DFT results

We ran DD-PBE0 on HSE06 geometries on Fe on Al's site in α-Al2O3 (space group R-3c) (charge 0, spin 5/2, about C3 symmetry) and found that its net spin magnetization summed over all Al sites is 0.02 electrons, its net spin magnetization summed over all Fe sites is 4.33 electrons and its net spin magnetization summed over all O sites is 0.65 electrons.

When a Nᵢ center in wurtzite AlN (+2 charge state, S = 1/2, symmetry close to C1) is calculated with r2SCAN on HSE06 geometries, the net spin magnetization summed over all Al sites is 0.08 electrons and the net spin magnetization summed over all N sites is 0.92 electrons.